With r2SCAN meta-GGA, we obtain for the (11-20) surface of BaCeN2 in P63/mmc (7.3 Å thick) an electron affinity of 1.02 eV.
With HSE06 hybrid DFT, we obtain for the (100) surface of HfPd4In3 in I4/mmm (6.9 Å thick) a work function of 4.39 eV.
With r²SCAN+D3(BJ), we obtain for AgAuAs2O4 in Pm a hole mass (harmonic mean over directions) of 0.381 m_e.
With MACE-MPA-0 (machine-learned potential), we obtain for K2TlPO4 in Imm2 a formation energy of -2.09 eV/atom.
With r2SCAN meta-GGA, we obtain for the (100) surface of Nb8In in I4/mmm (9.8 Å thick) a work function of 3.87 eV.
With r2SCAN meta-GGA, we obtain for Rh2Pt4In3Sn5 in Pm a density of 11.00 g/cm³, a mean distance to the nearest neighbour of 2.689 Å, a lattice constant c of 9.905 Å, a β of the conventional cell of 104.1 °, a mean distance from Sn to its 6 nearest neighbours of 2.796 Å and a mean distance from In to its 6 nearest neighbours of 2.822 Å.
With r2SCAN meta-GGA, we obtain for S substituting for N in pyrite-type PdN2 in Pa-3 (1 in 32) a lattice constant a of 5.055 Å, a mean distance from the doped site to its nearest neighbour of 1.589 Å and a change in volume per atom of 2.309 %.
Calculations on H_O (4-fold site) in YVO3 in Pnma (1 out of 24) with HSE06 hybrid DFT (remark: doubtful: it includes the strain energy of another functional's geometry) yield a substitution energy of 5.06 eV.
With r2SCAN meta-GGA, we obtain for HfZr3Ta2W2Si4 in Pm a density of states within about 0.4 eV of the Fermi level of 0.265 states/eV per atom and an energy of mixing from Hf2TaWSi2 and Zr2TaWSi2 in the Pmn21 structure of 0.377 meV/atom.
Calculations on Hf_V in Ta5VSn2 in P-4m2 (1 out of 4) with TM yield a density of states within about 0.4 eV of the Fermi level of 1.036 states/eV per atom.
Calculations on the (10-11) surface of ZrTa2Ir2Ga2 in R-3m (11.1 Å thick) with HISS yield a density of states within about 0.2 eV of the Fermi level of 0.453 states/eV per atom.
With MVS, we obtain for a (001) slab of Mg2Pd4Sn3 (t_film ≈ 9 Å, surface ∥ parent {0001}_hex, Ga replacing the outermost Sn) a work function of 4.62 eV.
Calculations on NaHgPS4 in I-4 with r2SCAN meta-GGA yield a calculated smallest direct gap of 2.861 eV.
With DFT (PBEsol), we obtain for a neutral O vacancy (4-fold site) in BaTa2O6 in P4/mmm (36-atom cell) (remark: doubtful: the moment doesn't fit the electron count, so bands are partly filled on this k-mesh) a net spin moment of the cell of 1.304 μB and a largest spin moment on one atom of 0.109 μB.
With PBEsol+DMFT, we obtain for RhPtPd2Ga2 in Pmc21 a largest lasting moment of a d shell in the paramagnet of 0.090 μB, a largest instantaneous moment of a d shell of 1.211 μB and a mass enhancement of the quasiparticles of 1.087.
Calculations on V_Nb^{0} (site 5 of 7) in Nb13Rh3 in Amm2 (32-atom supercell) with r²SCAN+D3(BJ)-ATM yield a density of states within about 0.4 eV of the Fermi level of 0.865 states/eV per atom.